Simulation summary

According to rev-vdW-DF2, Ni3PtO8 (P-3m1, #164) has a directional harmonic mean hole mass ⟨1/m_h*⟩⁻¹ of 2.861 mₑ, a highest zone-center phonon frequency of the computed cell of 611.7 cm^-1 and a formation energy referenced to the P-3m1 phases of NiO2 and PtO2 of 18.05 meV/atom.

At the vdW-DF3-opt1 level, a sulfur atom occupying an oxygen lattice site (site 2 of 2) in NaBaTa2O6 (C2/m, #12) (1-in-18 replacement) shows a D(E) averaged from about 0.4 eV below to about 0.4 eV above E_F of 0.179 states/eV per atom.